formula & symmetry & system & theory & remark & specific surface energy [J m⁻²] \\
\hline
(031)-oriented TaAg2SbO6 surface & Imm2, No. 44 & - & r²SCAN & may be polar & 1.08 \\
(110)-oriented Nb4RuBa3LiO15 surface & Pmc21, No. 26 & - & r²SCAN & perhaps lowered by a distortion & 1.09 \\
gallium(III) chloride (GaCl3) & R-3c, No. 167 & (10-14) slab & r²SCAN & - & 0.07 \\
(021)-oriented RuNiSbO6 surface & Cmmm, No. 65 & - & r2SCAN+U & may be polar & 1.37 \\
KNaAg2(NO3)2F2 & Imm2 & (101) surface & r²SCAN & perhaps lowered by a distortion & 0.23 \\
(10-12)-oriented V3La3Ca2O13 surface & P63/m, No. 176 & - & r²SCAN & - & 0.79 \\
V3FeCo4 & Im-3m & (110) surface & r2SCAN+rVV10 & - & 2.90 \\
(0001)-oriented RuMnSi surface & P-62m, No. 189 & - & r²SCAN & - & 2.14 \\
(20-21)-oriented C14 Laves phase Fe2Nb surface & P63/mmc, No. 194 & - & r²SCAN & - & 2.69 \\
KNbF6 & Fm-3m & (320) surface & r²SCAN & - & 0.14 \\
Mg2(CH2O2N)(BO3) & P21, No. 4 & (100) slab & r2SCAN+rVV10 & - & 0.43 \\
(11-20)-oriented Cu4SrAs2 surface & R-3m, No. 166 & - & r²SCAN & - & 0.82 \\
BiMoO3 & R3c & (0001) surface & r2SCAN+rVV10 & - & 1.10 \\
(112)-oriented SnIr5RhScB surface & Imm2, No. 44 & - & r²SCAN & - & 2.35 \\
(10-14)-oriented MoP2S2 surface & P3m1, No. 156 & - & r2SCAN+rVV10 & may be polar & 1.06 \\
trivanadium heptoxide (V3O7) & C2/c, No. 15 & (11-2) slab & r²SCAN & may be polar & 0.58 \\
(100)-oriented AlGa2Fe5 surface & I4/mmm, No. 139 & - & r²SCAN & - & 1.27 \\
(021)-oriented NiTaB surface & Pmmn, No. 59 & spin-unpolarized & r²SCAN & - & 3.42 \\
NiAl2SiO6 & R3 & (01-12) surface & r²SCAN & may be polar & 1.88 \\
chromium disilicide (CrSi2) & Fddd, No. 70 & (311) slab, spin-unpolarized & r²SCAN & - & 1.95 \\
(331)-oriented RhCo2Mn surface & F-43m, No. 216 & - & r²SCAN & - & 2.04 \\
(110)-oriented BeFeSi surface & I4mm, No. 107 & spin-unpolarized & r²SCAN & - & 2.22 \\
(11-2)-oriented RuZr4Si4 surface & C2/m, No. 12 & - & r²SCAN & - & 1.99 \\
germanium diphosphide (GeP2) & Pbam, No. 55 & (100) slab & r²SCAN & - & 0.04 \\